[r²SCAN with HSE06 band edges] thoreaulite (Ta₂SnO₆), Vac_Sn, in the growth that favours it most (remark: further charges may be stable): formation energy with Fermi level at valence band top (charge -1) = 3.24 eV, formation energy with Fermi level at valence band top (charge -2) = 3.85 eV